Computed values

Within DFT-PBEsol, PtPb [P6_3/mmc, hexagonal] (crystal structure from r2SCAN) is found to have a mean Fermi velocity of 8.98 ×10⁵ m/s.
AuAl [P2_1/m, monoclinic] (r2SCAN-relaxed structure, b < a < c) was studied in DFT-r2SCAN, where its mean Fermi velocity equals 11.8 ×10⁵ m/s.
Li2CuSn [F-43m, cubic] (crystal structure from r2SCAN) was studied in DFT-PBEsol, where its mean Fermi velocity equals 10.2 ×10⁵ m/s.
Within DFT-HSE06, MgPd2 [Pnma, orthorhombic] (r2SCAN-relaxed structure, b < a < c) is found to have a mean Fermi velocity of 10.3 ×10⁵ m/s.
eta2-CuAl (r²SCAN geometry, b < c < a setting) was studied in DFT-HSE06, where its mean Fermi velocity equals 13.4 ×10⁵ m/s.
Within DFT-r2SCAN, PtTl2 [I4/mcm, tetragonal] (crystal structure from r2SCAN) is found to have a mean Fermi velocity of 8.31 ×10⁵ m/s.
SrPdGa3 [Cmcm, orthorhombic] (at the r2SCAN equilibrium geometry, lattice constants ordered c < a < b) was studied in r2SCAN with spin–orbit coupling, where its mean Fermi velocity equals 7.15 ×10⁵ m/s.
Within DFT-PBEsol, LaCuSb2 [P4/nmm, tetragonal] (crystal structure from r2SCAN) (remark: without dispersion, so weakly bound layers or chains may lie too far apart) is found to have a mean Fermi velocity of 9.17 ×10⁵ m/s.
Within DFT-PBEsol, NaAuIn2 [Cmcm, orthorhombic] (at the r2SCAN equilibrium geometry, lattice constants ordered a < c < b) is found to have a mean Fermi velocity of 8.48 ×10⁵ m/s.
Within LAK, CaNiGeH [P4/nmm, tetragonal] (crystal structure from r2SCAN) is found to have a mean Fermi velocity of 5.85 ×10⁵ m/s.
Within DFT-PBEsol, PdBi [P2_1/c, monoclinic] (at the r2SCAN equilibrium geometry, lattice constants ordered a < c < b) is found to have a mean Fermi velocity of 6.65 ×10⁵ m/s.
L21 Cu2ZrIn (crystal structure from r2SCAN) was studied in r2SCAN with spin–orbit coupling, where its mean Fermi velocity equals 7.29 ×10⁵ m/s.
Within DFT-r2SCAN, MAX-phase Zr2InN (crystal structure from r2SCAN) is found to have a mean Fermi velocity of 5.15 ×10⁵ m/s.
zirconium digermanide [Cmcm, orthorhombic] (at the r2SCAN equilibrium geometry, lattice constants ordered c < a < b) was studied in r2SCAN with spin–orbit coupling, where its mean Fermi velocity equals 6.25 ×10⁵ m/s.
Within DFT-r2SCAN, NiHg4 [Im-3m, cubic] (crystal structure from r2SCAN) is found to have a mean Fermi velocity of 7.00 ×10⁵ m/s.
L12 NbRh3 (crystal structure from r2SCAN) was studied in DFT-r2SCAN, where its mean Fermi velocity equals 6.40 ×10⁵ m/s.
Within DFT-HSE06, Ni2CuSn [Fm-3m, cubic] (crystal structure from r2SCAN) (remark: the lattice has imaginary phonons at 295 K in one or more functionals) is found to have a mean Fermi velocity of 9.56 ×10⁵ m/s.
Within DFT-r2SCAN, SrNi2As2 [I4/mmm] (r2SCAN structure) is found to have a mean Fermi velocity of 4.90 ×10⁵ m/s.
Within DFT-r2SCAN, Pt2Ga [Pmma] (r2SCAN structure, axes b < c < a) is found to have a mean Fermi velocity of 4.03 ×10⁵ m/s.
Within DFT-r2SCAN, hafnium dodecaboride [Fm-3m, cubic] (crystal structure from r2SCAN) is found to have a mean Fermi velocity of 12.1 ×10⁵ m/s.
Within LAK, vasilite (Pd16S7) (crystal structure from r2SCAN) is found to have a mean Fermi velocity of 1.86 ×10⁵ m/s.
Within DFT-PBEsol, D024 HfPd3 [P63/mmc] (r2SCAN structure) is found to have a mean Fermi velocity of 5.93 ×10⁵ m/s.
Within LAK, Nb5Pd4As4 [I4/m, tetragonal] (crystal structure from r2SCAN) is found to have a mean Fermi velocity of 3.15 ×10⁵ m/s.
Within DFT-HSE06, Nb5Te4 [I4/m, tetragonal] (crystal structure from r2SCAN) is found to have a mean Fermi velocity of 4.48 ×10⁵ m/s.